r2SCAN+rVV10 shifted to the HSE06 gap run on cotunnite-type BaBrCl finished: onset of direct absorption at 1 per μm = 6.26 eV, theoretical onset above band gap = 0.65 eV, onset of direct absorption at 10 per μm = 6.74 eV, direct absorption at 589 nm = 0.00 per μm, efficiency of an ideal solar cell 0.5 μm thick by direct absorption = 0.0 %